First-principles data

Compound  Symmetry  Case  Theory  Remark  Result
hafnium vanadium tin sulfide (HfVSn2S8)  C2/m, no. 12  -  LDA  -  average DOS within approximately ±0.4 eV of the Fermi level 0.409 states/eV per atom; spin polarization ratio near the Fermi energy 38.15 %; largest local magnetic moment (spin contribution) 0.745 Bohr magnetons
MoReS2Te2  Imm2, no. 44  -  r²SCAN+rVV10  -  average DOS within approximately ±0.4 eV of the Fermi level 0.408 states/eV per atom
Ta2WCo9 intermetallic  R3m, no. 160  +1.5% uniaxial strain along [0001], other dimensions held  WC  -  average DOS within approximately ±0.4 eV of the Fermi level 0.978 states/eV per atom
zirconium titanium nitride (ZrTi2N3)  C2/m, no. 12  C2/m order  GGA-PBEsol  -  average DOS within approximately ±0.4 eV of the Fermi level 0.408 states/eV per atom; configurational energy (Immm ordering taken as zero) -6.939 meV/atom
Cu2AsCl  P-6m2, no. 187  -  PBE+D3  -  average DOS within approximately ±0.4 eV of the Fermi level 0.278 states/eV per atom
Hf3SiNb2N6  P-3m1, no. 164  +1.5% uniaxial strain along [11-20]  GGA-PBEsol  -  average DOS within approximately ±0.4 eV of the Fermi level 0.334 states/eV per atom; E_strained − E_unstrained 1.939 meV/atom; uniaxial stress (tension positive) 3.720 GPa
hafnium niobium carbide (Hf5Nb3C8)  P4mm, no. 99  -  r²SCAN  -  average DOS within approximately ±0.4 eV of the Fermi level 0.233 states/eV per atom
titanium niobium nitride (TiNb2N3)  P-3m1, no. 164  -  GGA-PBEsol  -  average DOS within approximately ±0.4 eV of the Fermi level 0.453 states/eV per atom
As2AlB3N6  P3m1, no. 156  at 2 GPa  PBE+D3(BJ)  -  average DOS within approximately ±0.4 eV of the Fermi level 0.176 states/eV per atom
gallium aluminum chloride (GaAl2Cl9)  P-3m1, no. 164  -  GGA-PBE  doubtful  average DOS within approximately ±0.4 eV of the Fermi level 0.084 states/eV per atom
Pt2In3Al  Cmmm  -1.5% biaxial strain in the (001) plane  GGA-PBEsol  -  average DOS within approximately ±0.4 eV of the Fermi level 0.383 states/eV per atom; average in-plane stress (tensile positive) -2.407 GPa
Ge2SbGaTe5  P3m1, no. 156  P3m1 order with 20% unlike pairs  LDA  -  average DOS within approximately ±0.4 eV of the Fermi level 0.394 states/eV per atom
CaMg14Nb  P-6m2  +0.8% biaxial strain in the (0001) plane  WC  -  average DOS within approximately ±0.4 eV of the Fermi level 0.606 states/eV per atom
CrTiCN  Cm, no. 8  -  revTPSS  -  average DOS within approximately ±0.4 eV of the Fermi level 0.281 states/eV per atom; largest local magnetic moment (spin contribution) 1.940 Bohr magnetons
NbCoAl2 intermetallic  P4/mmm, no. 123  spins ferromagnetic  LDA  -  average DOS within approximately ±0.4 eV of the Fermi level 0.801 states/eV per atom; largest local magnetic moment (spin contribution) 0.000 Bohr magnetons
Re4Se3Te5  Pm, no. 6  -  SCAN  -  average DOS within approximately ±0.4 eV of the Fermi level 0.486 states/eV per atom